Computed values

AuSbO4 in P21/m / r²SCAN / density: 8.35 g cm⁻³ / cohesive energy per atom: 3.76 eV/atom